First-principles data

compound  space group  system  functional  remark  specific surface energy [J/m²]
HfCu2Si2  I4/mmm  (100)-oriented surface, 7.4 Å film  r2SCAN+SOC  -  1.9
Heusler TiPd2Sn  -  (110)-oriented surface, 9.0 Å film  GGA-PBEsol  -  1.4
Sr2GeO4  Fddd  (010)-oriented surface, 13.0 Å film  HISS  doubtful: it includes the strain energy of another functional's geometry  1.0
Pt2Au3Ag2  C2/m  (100)-oriented surface, 9.5 Å film  HSE06 hybrid DFT  doubtful: it includes the strain energy of another functional's geometry  1.3
Ta2Nb5  I4/mmm  (110)-oriented surface, 11.6 Å film  r2SCAN+D3(BJ)+SOC  -  2.8
Y6PtZn5  Cmmm  (010)-oriented surface, 14.9 Å film  HSE06 hybrid DFT  doubtful: it includes the strain energy of another functional's geometry  1.2
Hf5MoRu4  P4/mmm  (110)-oriented surface, 9.1 Å film  HSE06 hybrid DFT  doubtful: it includes the strain energy of another functional's geometry  2.6
NbAu4  I4/mmm  (001)-oriented surface, 10.2 Å film  HSE06 hybrid DFT  doubtful: it includes the strain energy of another functional's geometry  0.8
MgHfZrZn  P4mm  (110)-oriented surface, 8.7 Å film  PET-OMat-S (machine-learned potential)  -  1.3
Pt3O4  Pm-3n  (111)-oriented surface, 4.8 Å film  HSE03  doubtful: it includes the strain energy of another functional's geometry  1.9
TaV2Co5  I4/mmm  (100) surface, 9.0 Å film  GGA-PBEsol  -  3.3
La6Sn3O2  I4/mmm  (101) surface, 9.5 Å film  GGA-PBEsol  -  0.8
RuIrO4  I41md  (110)-oriented surface, 4.5 Å film  MACE-MPA-0 (machine-learned potential)  -  1.5
altaite (PbTe)  -  (110)-oriented surface, 13.7 Å film  r2SCAN+rVV10  doubtful: it includes the strain energy of another functional's geometry  0.4
TiRu6Al5  Cmmm  (010)-oriented surface, 12.7 Å film  HISS  doubtful: it includes the strain energy of another functional's geometry  2.5
Hf4NbC2N3  Cm  (010) surface, 9.0 Å film  r2SCAN meta-GGA  -  1.7